Compound, Space group, Case, Theory, Remark, Result
Hf0.25Zr0.75O2 (polar orthorhombic Pca2₁) doped with Y on 12.5% of the cation sublattice and charge-balanced by vacancies on 3.12% of O sites, -, "at zero stress, one Zr21Hf7Y4O62 SQS realization, spatially uniform switching, roles of polar and spacer layers exchanged", r²SCAN+rVV10, a more distorted form of the stress-free polar phase is lower, transition-state cell volume normalized per cation site 34.41 Å³; calculated E_gap (at the transition state) 4.14 eV
hydroxylated (101) face of α-cristobalite SiO2 with 4.9 OH nm⁻² present as single silanols, -, "band of the Hf-O stretch of OH bonded to Hf (mixed with the bend of OH bonded to Hf; the 3rd highest in wavenumber of 3 such; 2 modes per cell) at the reacting site before the step Hf-O-H* + AlMe3 → Hf-O-AlMe2* + CH4 (earlier: HfCl4 binds at O-H and loses Cl as HCl, then H2O replaces the grafted group's Cl with OH, releasing HCl (three times)), 1.6 nm² surface cell", r²SCAN+rVV10, such values missed their lab check in r2SCAN+rVV10, min. harmonic freq. in the band 536 cm-1; position of the band's highest-lying mode in the harmonic approximation 552 cm-1; harmonic frequency (E ⊥ surface) 538 cm-1; harmonic wavenumber for an electric field parallel to the surface 546 cm-1
bare GaAs(001)-c(4×4) (β structure), -, "reaction NH3(g) → NH2* + H* (dissociative adsorption) at the two atoms of one dimer (bare As and bare As), central member of a block of dimers, supercell area 1.28 nm²", r²SCAN+rVV10, this method missed its lab check on barriers, barrier height referenced to the adsorbed state 2.35 eV; ETS − E(separated reactants) 2.05 eV
"wurtzite AlN alloyed with Mg and Hf at 8.33% and 8.33% of the cation sites, respectively", -, "(0001) film, +2% biaxial strain, one Al40Mg4Hf4N48 SQS", r²SCAN+rVV10, -, Bader charge of Al (average) 2.50 e
HfZrO4, Cmmm, Sc incorporated on the Zr sublattice, hybrid DFT (HSE06), less sure for a partly filled d or f shell; the host's gap may be too narrow; not checked against measurements, (+/−) thermodynamic transition level above the valence band edge 0.47 eV; (+/−) thermodynamic transition level below the conduction band edge 4.89 eV
inward diffusion of S at the Si-terminated C49-TiSi2(021) surface, -, "axes a < c < b, 1.2 S atoms/nm², from its most stable site up to 2.37 Å deep to that 2.37 to 4.73 Å deep", r²SCAN+rVV10 on rescaled rev-vdW-DF2 geometries, "not checked against measurements; the real surface would probably be partly covered by its own adatoms; a host atom moved far off its site; metastable, as a structure with a displaced host atom lies over 1 eV lower", overall activation energy (no ZPE) 3.14 eV
AlH(CH3) on Al-terminated theta-phase CuAl2(001) with a preadsorbed iodine density of 6.8 × 10¹⁴ atoms/cm², -, supercell area of 1.46 nm², rev-vdW-DF2, the surface itself rearranges, shortest H–Al bond length between adsorbate and surface 1.75 Å; Al-C bond length of the adsorbed species 1.96 Å; C-H bond length of the adsorbed species 1.10 Å; Al-H bond length of the adsorbed species 1.67 Å
"C dangling bond (backed by three C, a C on a Si site of the top layer) with added S near the interface of SiO2 on the polar faces of 4H-SiC (model 4)", -, "1.1 Å deep in 4H-SiC, interface 1, Si-face (0001) 4H-SiC/SiO2", TASK, one site in one model; one charge is only metastable; a lower structure may be missing; a nearby site is lower; a lower state of another sort isn't counted; its depth differs with its charge; the same calculation in HSE06 missed its lab check, +1/0 CTL referenced to the 4H-SiC VBM -0.22 eV
La2O3 in non-crystalline form, -, "reaction La-O + HBr → La-Br + H-O of one molecule with one La-O bond, 3 typical bonds, averaged", r²SCAN on r²SCAN+rVV10 geometries, the same calculation in r2SCAN+rVV10 missed its lab check on reaction energies; a learned potential made the glass; the search is unsure in glasses with a metal; at some sites the attacked bond doesn't fully break; at some sites it includes a lasting rearrangement of the glass, "ΔE_rxn (vs. free molecule + empty glass, negative = favourable) -0.77 eV"
the fourth transition state in the aqueous cleavage of the Si-Ge bond of Si(OH)F2-GeH3 (a cluster model of SiGe) by F⁻, -, "3 further explicit waters, etchant at 1 mol/L, associative path; at this point: H transfer", ωB97M-V/SMD//B3LYP-D4, -, net atomic charge of the silicon centre from intrinsic atomic orbitals 2.05 e; intrinsic atomic orbital (IAO) charge of the departing germanium -0.21 e
slab of Ge(111) whose top-layer atoms are each capped with one H, -, "etch step (*Ge)SiH2(OH) + HCl(g) → *GeH + SiH2Cl(OH)(g) (HCl breaking the last Si-Ge back bond), cell area 1.25 nm²", HSE06-D3(BJ)//r²SCAN+rVV10 with a CCSD(T) cluster correction, not checked against measurements, E_ads = E(surface + reactant) − E(surface) − E(reactant) -0.28 eV; energy of reaction for infinitely separated reactants and products -0.57 eV; ΔE (separated reactants → adsorbed products) -0.83 eV; energy required to desorb the volatile reaction product 0.26 eV
zircon-type HfSiO4, -, "Ni incorporated on the Hf sublattice, charge -1, spin 3/2, about Cs symmetry, nucleus: O with 1 Si at 1.62 Å, 1 Ni at 1.99 Å and 1 Hf at 2.20 Å, 1.99 Å from the atom with the most spin", PBEsol on HSE06 geometries, -, Fermi contact hyperfine coupling a_iso of ¹⁷O -26.8 MHz; anisotropic ¹⁷O hyperfine coupling constant b (A∥ = a + 2b) -5.56 MHz; ¹⁷O quadrupolar coupling constant CQ 3.79 MHz; Voronoi atomic spin population ρ 0.094 electrons
pristine (110) facet of Nb, -, "ordered monolayer of the phosphonic acid C8H19O3P (R-PO(OH)2 → RPO3H* + ½ H2, R = octyl), grafting density 4.34 molecules/nm², 1 per simulation cell", r²SCAN+rVV10 on rev-vdW-DF2 geometries, not checked against measurements, monolayer formation energy per molecule from the uncoated substrate and the vapor (negative values favorable) -3.93 eV; substrate work function before coating 4.67 eV
gas-phase dissociative ionization e⁻ + PtHMe(cod) → PtH(cod)⁺ + CH3 + 2 e⁻, -, "cod: 1,5-cyclooctadiene", ωB97M-V//ωB97X-D3(BJ), not checked against measurements, reaction threshold energy from thermochemistry at 0 K 9.17 eV
wurtzite CdS, P63mc, "interstitial Ar, with the pure elements as reservoirs", hybrid DFT (HSE06), a lower state may be missing; not checked against measurements, formation energy (EF = Eg/2) 2.61 eV; most stable charge state with the Fermi level at midgap 0.00 e; defect formation energy of the 0 charge state for EF at the valence band edge 2.61 eV
amorphous oxide of In and Ga in the atomic ratio 3:1, -, "O atom (bonded to 3 In and 1 Ga; to 1 In and 2 Ga without the defect; 1.79 Å from the defect) at an O vacancy (charge +2; the missing O was bonded to 2 In and 1 Ga; nearest metals Ga at 2.3 Å, In at 2.5 Å, In at 2.5 Å, Ga at 2.6 Å and In at 2.9 Å)", DFT (r2SCAN), "not checked against measurements; a learned potential made the glass; without the cell's charged background, about 0.2 eV higher per unit of positive charge; with the core hole its sign may differ", "O 1s BE shift (initial state only) vs. mean O BE of the defect-free film 0.14 eV; ΔEB(O 1s, initial state) with respect to the same site in the defect-free cell 0.27 eV"
Ge4Se3S, P-1, "H at an interstitial site, chemically ordered alloy, elemental reservoirs (Δμi = 0 for all species)", hybrid DFT (HSE06), a lower state may be missing; not checked against measurements, formation energy (EF = Eg/2) 0.63 eV; most stable charge state with the Fermi level at midgap 1 e; defect formation energy of the +1 charge state for EF at the valence band edge -0.10 eV; defect formation energy of the -1 charge state for EF at the valence band edge 1.78 eV
Pd2Si, P-62m, "Fe2P-type phase, stretched in the [10-10] direction under uniaxial stress conditions", RPBE, past the first instability in r2SCAN, true stress σ at a tensile strain of 20% 10.2 GPa; true stress σ at a tensile strain of 22.5% 10.4 GPa; true stress σ at a tensile strain of 25% 10.5 GPa; true stress σ at a tensile strain of 27.5% 10.6 GPa
Zn2SnO4 (P4122) with 6.25% of the Zn sites occupied by Ce (1.5×10²¹ cm⁻³), -, "charge-neutral periodic doping, site bonded to 4 oxygen atoms, cell fixed to the undoped r2SCAN lattice, dopant site symmetry 2, no spin-orbit interaction", LAK on r²SCAN geometries, the same calculation in HSE06 missed its lab check, "Moss–Burstein shift from rigid-band filling of the pure host to the same electron concentration 1.357 eV; m*_opt (undoped host, rigid bands, same electron concentration) 0.466 m_0; rigid-band unscreened plasma energy of the pristine host at equal electron density 2.14 eV"
RhAl, Pm-3m, "Au diffusing by the vacancy mechanism, substitutional on the Al site, paired with V_Al", optB86b-vdW on r²SCAN geometries, the same calculation in r2SCAN missed its lab check, extrinsic diffusion activation energy (fixed vacancy concentration) 2.58 eV
a free-standing (010) film of 4 cation layers cut from polar orthorhombic (Pca21) HfO2, -, "polar axis c, with 2 × (O replaced by 2 F) on each face per 26 Å² cell", r²SCAN on r²SCAN+rVV10 geometries, not checked against measurements; it may have no barrier to the lower form; only metastable, total energy referenced to the monoclinic (P21/c) bulk crystal and isolated HF and H2O at T = 0 K -383.1 meV per cation
Si, -, "pair made of Se at a substitutional site and Sn at a substitutional site, μ_tot(q = +1) = 1 μB, μ_tot(q = 0) = 0 μB", DFT (r2SCAN), "from an extrapolated curve; such barriers missed their lab check, and real ones can be far lower", "height of the crossing point above the initial-state minimum in the configuration coordinate diagram, electron capture at q = +1 0.62 eV"
hydrogen transfer from adsorbed SiH3OCH(CH2N(CH3)2)(CH3) to the Ni(111) surface leaving adsorbed SiH2OCH(CH2N(CH3)2)(CH3), -, -, harmonic transition-state theory on r²SCAN+rVV10//rev-vdW-DF2, "the same calculation in rev-vdW-DF2 missed its lab check on barriers; the path may rise further; it probably has a faster way to split; only an estimate, as no saddle converged", "log₁₀ of the forward rate constant kf (s⁻¹) at 200 °C 10.5; log₁₀ of the forward rate constant kf (s⁻¹) at 300 °C 10.8; log₁₀ of the forward rate constant kf (s⁻¹) at 400 °C 10.9; log10 kb (s⁻¹ per site, unit coverages) at 300 °C -7.5; common logarithm of the reaction probability per molecule striking the surface from the gas at 300 °C 0.0"
pristine Mo(110) slab, -, "band of the bend of CH bonded to two C and two Mo (mixed with the C-C stretch of CH bonded to two C and Mo; the highest in wavenumber of 7 such; one mode per cell) at the reacting site before the step C5H5* → C5H4* + H* (earlier: Cp is adsorbed alone), 1.1 nm² surface cell", DFT (PBEsol), not checked against measurements, surface-normal component of the infrared intensity per cell 0.0 km/mol